First-principles data

Task: estimate the rev-vdW-DF2 result for zirconium incorporated on the platinum sublattice in orthorhombic PtSi (25% Zr).
Answer: density of states within about 0.4 eV of the Fermi energy 0.483 states/eV per atom

Task: estimate the vdW-DF-C09 result for the (10-10) surface of RuB (P63/mmc) (9.8 Å film).
Answer: electron work function 5.2 eV